We ran rev-vdW-DF2 on the reaction Al(CH3CH(CH2)CH3)2(MeCp)* → Al(CH3CH(CH2)CH3)2* + (MeCp)* on Al-terminated D023-ZrAl3(110) and found that its Al–C distance in the transition state, breaking bond is 2.52 Å, its modulus of the imaginary harmonic frequency of the transition structure on a rigid slab is 94 cm-1, its q$_{Bader}$(ads) at the TS is -0.67 e and its change in forward activation energy on including zero-point energy is -0.03 eV.
We ran rev-vdW-DF2 on splitting of Al(CH$_3$)$_2$F* into co-products Al(CH$_3$)F* and CH$_3$* on the (211) face of rhodium and found that its Al–C distance in the transition state, breaking bond is 2.49 Å, its modulus of the imaginary harmonic frequency of the transition structure on a rigid slab is 48 cm-1, its q$_{Bader}$(ads) at the TS is 0.75 e and its change in forward activation energy on including zero-point energy is -0.01 eV.
We ran rev-vdW-DF2 on the elementary step Al(CH$_3$CH(CH$_2$)CH$_3$)3Cl* → Al(CH$_3$CH(CH$_2$)CH$_3$)2Cl* + CH$_3$CH(CH$_2$)CH$_3$* over the Al-terminated (10$\bar{1}$1) surface of Ni$_2$Al$_3$ (remark: an earlier saddle may be higher) and found that its Al–C distance in the transition state, breaking bond is 3.16 Å, its modulus of the imaginary harmonic frequency of the transition structure on a rigid slab is 46 cm-1, its q$_{Bader}$(ads) at the TS is -1.03 e and its change in forward activation energy on including zero-point energy is 0.01 eV.
We ran rev-vdW-DF2 on the reaction Al(CH3)3* → Al(CH3)2* + CH3* on Al/Ni-terminated NiAl(110) precovered with 3.0 (EtCp) per nm² (1.64 nm² cell) (remark: the saddle has no imaginary mode on a rigid slab; the layer rearranges into a higher form than its reference, and a lower one may exist) and found that its Al–C distance in the transition state, breaking bond is 3.11 Å, its q$_{Bader}$(ads) at the TS is 0.22 e and its change in forward activation energy on including zero-point energy is 0.00 eV.
We ran rev-vdW-DF2 on Al(CH$_3$)$_3$* → Al(CH$_3$)$_2$* + CH$_3$* on acac-precovered (2.5 nm⁻²) Al/Sc-terminated Al$_3$Sc(111) (2.03 nm² cell, acac: acetylacetonate) (remark: the layer rearranges into a higher form than its reference, and a lower one may exist) and found that its Al–C distance in the transition state, breaking bond is 2.53 Å, its modulus of the imaginary harmonic frequency of the transition structure on a rigid slab is 142 cm-1, its q$_{Bader}$(ads) at the TS is -1.01 e and its change in forward activation energy on including zero-point energy is -0.02 eV.